Calculated properties

Formula & Space group & System & lab value & Theory & Remark & Specific surface energy [J m⁻²] \\
\hline
La2Re3O9 & P63/m & (10-12) surface & - & r2SCAN & may be polar & 1.32 \\
Li2SrNiCuN2 & I-4m2 & (001) surface, no spin & - & PBEsol & - & 0.45 \\
beta-silicon carbide & - & (110) slab & SiC (phase not stated): mean surface energy 2.8 J/m² (ceramic) & r2SCAN & - & 3.19 \\
CoIn₂Rh & Fm3̄m & (111) slab & - & r2SCAN & - & 1.23 \\
Mn₁₆Nb₇Sn₈Ta & Fm3̄m & (110) slab & - & r2SCAN & - & 1.38 \\
Cs3BI6 & P3 & (10-10) surface & - & r2SCAN & perhaps lowered by a distortion & 0.05 \\
chromium(II) sulfide & P6₃/mmc & (011) slab & - & r2SCAN & - & 0.60 \\
AgSbTe & Pnma & (201) slab & - & r²SCAN+rVV10 & perhaps lowered by a distortion & 0.35 \\
LiTe₄Ti₂ & R3̄m & (101̄7) slab & - & r²SCAN+rVV10 & - & 0.45 \\
KTlBiF6 & P31c & (0001) surface & - & r2SCAN & - & 0.31 \\
CaGe₂HMn₂ & P4/mmm & (001) slab & - & r2SCAN & - & 1.11 \\
Co3CuN & Pm-3m & (210) surface & - & r2SCAN & - & 1.98 \\
C₂CuF₁₂Fe₂O₄Sn & C2/c & (100) slab & - & r²SCAN+rVV10 & - & 0.52 \\
BeHg₃Se₄ & I4̄2m & (001) slab & - & r²SCAN+rVV10 & - & 0.34 \\
OZr₃ & Imma & (211) slab & - & r2SCAN & - & 1.91 \\
AlNi₃Si₂ & P6/mmm & (213̄2) slab, nonmagnetic calculation & - & r2SCAN & - & 2.06 \\
ReSiZr & P6̄2m & (101̄0) slab & - & r2SCAN & - & 2.90 \\
Bi₂CdInNa & P2/m & (011) slab & - & r²SCAN+rVV10 & - & 0.39 \\
B₂N₅Nb₁₃ & P3 & (101̄0) slab & - & r2SCAN & - & 2.82 \\
CsRbK4P2 & R-3m & (01-12) surface & - & r2SCAN & - & 0.20 \\
cesium strontium iodide & Cmcm & (001) slab & - & r2SCAN & - & 0.19 \\
B₃Mo₅ & I4/mcm & (114) slab & - & r2SCAN & - & 3.19 \\
Li3Be2(PO4)F4 & I-4 & (100) surface & - & r2SCAN & - & 0.61 \\
hafnium nitride & P6₃/mmc & (101̄1) slab & - & r2SCAN & - & 2.14 \\
Co₂MnSi & Imm2 & (001) slab & - & r2SCAN & - & 2.05 \\
BaCl₈Cs₆ & Fm3̄m & (110) slab & - & r2SCAN & - & 0.23 \\
AsBaNa & P6₃/mmc & (0001) slab & - & r2SCAN & - & 0.56 \\
A15 triniobium aluminide & - & (111) slab & - & PBEsol & - & 2.27 \\
thallium bismuth telluride & R3̄m & (101̄7) slab & - & r2SCAN & - & 0.22 \\
Ag2Th2N2TeSe & P4/nmm & (001) surface & - & r2SCAN & - & 0.62 \\
Ti2W8Mn5 & P42/mnm & (110) surface & - & r2SCAN & - & 2.74 \\
CuS₄ScZr & Imma & (011) slab & - & r2SCAN & - & 0.70 \\